BaSrPb4O6 (space group Amm2); DFT (PBEsol); volume: 20.7 Å³ per atom
Mg2Gd3In (space group Cmmm); DFT (PBEsol); volume: 26.7 Å³ per atom
PbTi3O7 (space group P21/m), -1% uniaxial strain along [100]; PET-MAD-S 1.6 (machine-learned potential); volume: 12.1 Å³ per atom
B1 neptunium monotelluride; OFR2; volume: 29.3 Å³ per atom